With DFT-r2SCAN, we obtain for the fluorite-type CoSi2(111)/O (3.3 nm⁻²)/CoSi2(111) junction with both leads Si-terminated (sequence from the lowest layer up, close-packed rows parallel, top and bottom leads aligned) (remark: an idealized interface; a lower structure may exist) a mean net atomic charge of interlayer O (Bader analysis) of -1.68 e, a shortest O–Si interatomic distance of 1.64 Å and a shortest O–Co interatomic distance of 1.99 Å.
With r2SCAN on HSE06 geometries, we obtain for Fe at the Ga position (Fe_Ga) in β-gallia (charge 0, spin 5/2, on the Ga site with 6 O at a mean 2.00 Å, about Cs symmetry, nucleus: Fe with 6 O at 1.96 to 2.12 Å, part of the defect and with the most spin) (remark: transition-metal guests' couplings missed their lab check; the orbital term is left out, and may be large) a ⁵⁷Fe isotropic HFC constant of -16.6 MHz and a ⁵⁷Fe dipolar hyperfine parameter A_dip (A∥ = A_iso + 2A_dip) of 0.12 MHz.
Calculations on an O atom (bonded to 1 In, 1 Ga and 1 Zn; 3.54 Å from the defect) at an O vacancy holding one H (charge -1; as H on metal; the missing O was bonded to 2 In and 2 Zn; nearest metals Zn at 2.1 Å, In at 2.2 Å, In at 2.3 Å, Zn at 2.3 Å and Ga at 3.4 Å) in a-InGaZnO4 (low density, 5.24 g/cc) with LAK on r2SCAN geometries (remark: such values missed their lab check; a learned potential made the glass; it may ionize in a larger cell; metals trap two of the electrons, and in HSE06 such forms are almost never as stable as charge +1) yield a NQCC C_Q for ¹⁷O of 5.16 MHz.
With rev-vdW-DF2, we obtain for the ZrSi2(021) slab with one W atom substituted at the Zr site 4.3 Å below its Si-terminated surface (axes c < a < b) a Δz of W from the topmost clean-surface atoms (positive outward) of -4.41 Å, a deviation of the tungsten atom from the regular lattice position of 0.14 Å, a r(W–nearest Si) of 2.64 Å, a Bader charge on W of 0.29 e and a largest atomic displacement in the host lattice of 0.15 Å.
With r2SCAN on r2SCAN+rVV10 geometries, we obtain for reacted AlH3(NMe3) (split into C3H11AlN (on O and Ru) and H (on Ru)) on O-precovered Ru(0001) (0.25 ML, hcp sites, 2×2) (coverage 0.99 × 10¹⁴ cm⁻²) (remark: other products may be lower) a work function after adsorption of 3.23 eV.
Calculations on gaseous Ni(C2H4)(CO)⁻ (doublet, anion of: carbonyl(ethylene)nickel) with ωB97X-D3(BJ) yield a charge on the Ni atom from Hirshfeld population analysis (HPA) of -0.20 e, an ethylene ligand charge (Hirshfeld) of -0.41 e, a CO ligand charge (Hirshfeld) of -0.39 e, a Hirshfeld Nα − Nβ for the Ni atom of 0.06, a Hirshfeld spin population on the ethylene ligand of 0.48 and a sum of Hirshfeld spin populations on C and O of the carbonyl ligand of 0.46.
With ωB97X-D3(BJ), we obtain for gaseous SnCl2I2 (name: dichlorodiiodotin) a r(Sn-Cl) (center to ligand) of 2.293 Å, a r(Sn-I) (center to ligand) of 2.601 Å, a Cl–Sn–Cl interatomic angle of 107 degrees, a θ_Cl-Sn-I of 109 degrees and an I–Sn–I interatomic angle of 113 degrees.
Calculations on zinc blende GaN with Nd on 16.7% of the cation sites (stress-free, one quasi-random Ga40Nd8N48 cell) with DFT-PBEsol (remark: not checked against measurements) yield an a of 4.647 Å.
With DFT-r2SCAN, we obtain for Li on Ga's site next to interstitial Li in wurtzite GaN [P63mc] (charge -1, Cs symmetry, local vibrational mode: the 5th highest of 9 found about its light atoms, in a phonon gap) (remark: its lab check passed, but had no case like this; further local modes may be missing) an isotope shift of the harmonic wavenumber (⁶Li in place of ⁷Li at both of the defect's Li) of 8.6 cm-1.
Calculations on a vacuum-separated Hf0.5Zr0.5O2 (111) slab containing 5 cation layers and constructed from the monoclinic structure (space group P21/c) (hafnium and zirconium occupying alternate planes, 1 HCl added to each face of the 49 Å² cell) with r2SCAN on r2SCAN+rVV10 geometries (remark: not checked against measurements; sensitive to the arrangement of H) yield an abs(E_vac(top face) − E_vac(bottom face)) of 0.03 eV.
With optB88-vdW//rev-vdW-DF2, we obtain for NH* → H* + N* on NH-precovered Mo(110) (7.1 NH/nm²) (simulation cell of 1.12 nm² in the surface plane) (remark: not checked against measurements; the layer rearranges into a higher form than its reference, and a lower one may exist; the layer has a lower arrangement that the search missed; the search may have missed a lower arrangement of the layer) a surface reaction energy ΔE, each adsorbate in its own cell of -0.25 eV.
With B3LYP-D4/C-PCM, we obtain for the first transition state in the aqueous cleavage of the In-P bond of In(OH)2(H2O)-PH2 (a cluster model of InP) by acetic acid (3 further explicit waters, etchant at 1 mol/L, a path on which the metal first binds the new group; at this point: 2 In-O bonds form) a length of the In–P bond to the leaving group of 2.527 Å and an imaginary frequency magnitude of 88 cm-1.
Calculations on gaseous GaMe(nPr)⁺ (singlet, cation of: methyl(propyl)gallium) with ωB97X-D3(BJ) yield a length of the shortest bond between central Ga and ligand C of 1.910 Å, a longest center-to-ligand Ga–C distance of 1.925 Å and a C–Ga–C interatomic angle of 180 degrees.
With ωB97M-V//ωB97X-D3(BJ), we obtain for the gas-phase dissociation of the weakly bound complex AgCl(NH3)⁻ into Ag(NH3) and Cl⁻ (remark: not checked against measurements) a dissociation energy (T = 0 K) of 1.17 eV.
Calculations on an interstitial Ni atom (Ni_i) in 4H-carborundum (4H polytype, charge +1, spin 1/2, about Cs symmetry, nucleus: Si with 4 C at 1.85 to 2.06 Å and 1 Ni at 2.22 Å, 2.22 Å from the atom with the most spin, mean of 2 alike) with r2SCAN on HSE06 geometries yield an atomic spin population (Voronoi partitioning) of 0.002 electrons.
Calculations on a suspended (111)-oriented film, 0.67 nm in thickness, of iridium [Fm-3m] (3 layers of atoms, upper face decorated with ordered chlorine adatoms at an areal density of 7.8 nm⁻²) with RPBE on rescaled r2SCAN geometries (remark: not checked against measurements; the adsorbed atoms are so close that they probably repel and overlap) yield a surface binding energy per adsorbed Cl atom with respect to ½ Cl2 (negative if favourable, not ZPE-corrected) of -0.85 eV.